Task: estimate the DFT-PBEsol result for an uncharged 180° domain wall in an SnS-type monolayer of SnGeTe2 (Ge and Te above, Sn and Te below) (started between two rows, two walls per 6 cells) (remark: not checked against measurements; the wall may be at a saddle, and functionals differ widely).
Answer: domain wall formation energy (< 0 when stripe domains are lower in energy) 16.25 meV/Å and ratio of the peak polar displacement between domain walls to that of the monodomain layer 0.65

Task: estimate the DFT-PBEsol result for an uncharged 180° domain wall in an NbOI2-type monolayer of NbOClI (Cl and I on alternate bridges, with the metals paired across Cl) (started between two pairs of chains, two walls per 2 cells) (remark: not checked against measurements; the wall may be at a saddle, and functionals differ widely).
Answer: domain wall formation energy (< 0 when stripe domains are lower in energy) -0.04 meV/Å and ratio of the peak polar displacement between domain walls to that of the monodomain layer 0.96

Task: estimate the r2SCAN+rVV10 result for an uncharged 180° domain wall in a CuInP2S6-type monolayer of CuSbP2S6 (started between two rows of mobile ions, two walls per 4 cells) (remark: not checked against measurements; the wall may be at a saddle, and functionals differ widely).
Answer: domain wall formation energy (< 0 when stripe domains are lower in energy) -1.71 meV/Å, DW thickness via the steepest gradient between neighbouring rows 5.6 Å and ratio of the peak polar displacement between domain walls to that of the monodomain layer 0.98

Task: estimate the r2SCAN+rVV10 result for an uncharged 180° domain wall in an NbOI2-type monolayer of TiOCl2 (started between two chains, two walls per 4 cells) (remark: not checked against measurements; the wall may be at a saddle, and functionals differ widely).
Answer: domain wall formation energy (< 0 when stripe domains are lower in energy) -0.43 meV/Å, DW thickness via the steepest gradient between neighbouring rows 3.5 Å and ratio of the peak polar displacement between domain walls to that of the monodomain layer 1

Task: estimate the DFT (LDA) result for an uncharged 180° domain wall in an NbOI2-type monolayer of NbOClBr (Cl above, Br below) (started within a pair of chains, two walls per 4 cells) (remark: not checked against measurements; the wall may be at a saddle, and functionals differ widely).
Answer: domain wall formation energy (< 0 when stripe domains are lower in energy) 0.10 meV/Å, DW thickness via the steepest gradient between neighbouring rows 4.1 Å and ratio of the peak polar displacement between domain walls to that of the monodomain layer 0.94

Task: estimate the r2SCAN+rVV10 result for an uncharged 180° domain wall in an SnS-type monolayer of Pb2SeTe (Pb and Se above, Pb and Te below) (started between two rows, two walls per 10 cells) (remark: not checked against measurements; the wall may be at a saddle, and functionals differ widely).
Answer: domain wall formation energy (< 0 when stripe domains are lower in energy) 7.24 meV/Å, DW thickness via the steepest gradient between neighbouring rows 9.8 Å and ratio of the peak polar displacement between domain walls to that of the monodomain layer 0.97

Q: What does r2SCAN+rVV10 give for an uncharged 180° domain wall in an SnS-type monolayer of Sn2SeTe (Sn and Se above, Sn and Te below) (initial wall position between rows, 10-cell supercell containing two walls) (remark: not checked against measurements; the wall may be at a saddle, and functionals differ widely)?
A: The domain wall formation energy (< 0 when stripe domains are lower in energy) is 42.17 meV/Å, the DW thickness via the steepest gradient between neighbouring rows is 5.7 Å and the ratio of the peak polar displacement between domain walls to that of the monodomain layer is 0.97.

Q: What does r2SCAN+rVV10 give for an uncharged 180° domain wall in a CuInP2S6-type monolayer of CuBiP2Se6 (started between two rows of mobile ions, two walls per 4 cells) (remark: not checked against measurements; the wall may be at a saddle, and functionals differ widely)?
A: The domain wall formation energy (< 0 when stripe domains are lower in energy) is 0.50 meV/Å, the DW thickness via the steepest gradient between neighbouring rows is 6.0 Å and the ratio of the peak polar displacement between domain walls to that of the monodomain layer is 0.98.